{"formula": "ScLa2CaTe4", "sg": "P2/m", "xc": "r²SCAN+rVV10", "mean net atomic charge of Ca from Bader analysis [e]": 1.40, "mean net atomic charge of La from Bader analysis [e]": 1.48, "mean net atomic charge of Sc from Bader analysis [e]": 1.56, "mean net atomic charge of Te from Bader analysis [e]": -1.48}
{"formula": "SnMgSc6", "sg": "P4/mmm", "xc": "r²SCAN", "elastic stiffness C11 [GPa]": 96.8, "elastic stiffness C12 [GPa]": 43.7, "elastic stiffness C13 [GPa]": 42.2, "elastic stiffness C33 [GPa]": 92.4, "elastic stiffness C44 [GPa]": 48.8, "elastic stiffness C66 [GPa]": 51.6}
{"formula": "InMg2CuS4", "sg": "I-42m", "xc": "r²SCAN", "electron DOS mass mde [mₑ]": 0.24, "effective density of states in the conduction band at 300 K [cm^-3]": 2.9e+18, "ΔE to next CB [eV]": 1.17, "mh* [mₑ]": 2.2, "valence band DOS mass [mₑ]": 6.2, "effective density of states in the valence band at 300 K [cm^-3]": 3.9e+20}
{"formula": "CuPdRhHf", "sg": "Pmmm", "xc": "r²SCAN", "interband ε2 averaged over 800–2500 nm": 12}
{"formula": "YRh2Bi", "sg": "P4/mmm", "xc": "r²SCAN", "magnetic moment on the rhodium atom [μB]": 0.26, "magnetic moment on the bismuth atom [μB]": 0.03}
{"formula": "PdTa5", "sg": "Cmmm", "xc": "r²SCAN", "remark": "metallic, and in good metals electrons carry most of the heat", "K/G": 3.20, "longitudinal sound velocity [km/s]": 4.28, "S-wave velocity VS [km/s]": 2.01, "mean sound velocity vm [km/s]": 2.26, "T_Debye [K]": 260, "κph,min [W m-1 K-1]": 0.69}
{"formula": "ZnPt2Pa", "sg": "R-3m", "xc": "r²SCAN", "Vzz(Zn) [×10²¹ V/m²]": 7.22, "EFG asymmetry parameter η at the Zn site": 0.00, "modulus of the zinc nuclear quadrupole coupling e²Qq/h [MHz]": 21.3, "highest Zn NQR frequency [MHz]": 6.39}
{"formula": "Nb2Pd9Sb", "sg": "P4/mmm", "xc": "r²SCAN", "calculated energy gap [eV]": 0.00}
{"formula": "La3AlGe2", "sg": "Pnma", "xc": "r²SCAN", "electronic density of states at the Fermi level N(EF) [per eV per atom]": 0.57}
{"formula": "NbV2W3", "sg": "C2/m", "xc": "r²SCAN", "Nb 4d orbital occupancy per atom": 4.4, "DOS-weighted average of E − EF over occupied Nb 4d states [eV]": -2.04, "V 3d orbital occupancy per atom": 3.9, "DOS-weighted average of E − EF over occupied V 3d states [eV]": -1.34, "W 5d orbital occupancy per atom": 5.0, "DOS-weighted average of E − EF over occupied W 5d states [eV]": -2.48}
{"formula": "InCu2Sc", "sg": "P6_3/mmc", "xc": "r²SCAN", "Vzz(Sc) [×10²¹ V/m²]": -1.32, "EFG asymmetry parameter η at the Sc site": 0.00, "modulus of the scandium nuclear quadrupole coupling e²Qq/h [MHz]": 7.01, "highest Sc NQR frequency [MHz]": 1.50, "Vzz(Cu) [×10²¹ V/m²]": -1.71, "EFG asymmetry parameter η at the Cu site": 0.00}
{"formula": "γ-boron", "xc": "r²SCAN", "elastic stiffness C11 [GPa]": 638, "elastic stiffness C12 [GPa]": 77.2, "elastic stiffness C13 [GPa]": 35.6, "elastic stiffness C22 [GPa]": 567, "elastic stiffness C23 [GPa]": 80.3, "elastic stiffness C33 [GPa]": 470}